Compound & Space group & System & Theory & Remark & Result \\
\hline
SrLaCu2Ge12 & I4/mmm & - & PET-OMAD-S (machine-learned potential) & without LO-TO splitting & highest optical phonon frequency at Γ 246 cm^-1 \\
TaSiCSn & Pmm2, No. 25 & on the lattice of PbSiCSn & r²SCAN & - & ⟨dNN⟩ 2.380 Å; average nearest-neighbor distance at the 8-coordinate Ta site 3.171 Å \\
La3Y3P2As4 & C2, No. 5 & +3% uniaxial strain along [010], other dimensions held & r²SCAN & - & D(E) averaged from about 0.4 eV below to about 0.4 eV above EF 0.080 states/eV per atom; strain energy Es 9.939 meV atom⁻¹; uniaxial stress (+ tensile, − compressive) 3.932 GPa \\
Sc4TeSe5 & C2 & - & MACE-MPA-0 (machine-learned potential) & - & atomic volume 25.6 Å³ per atom \\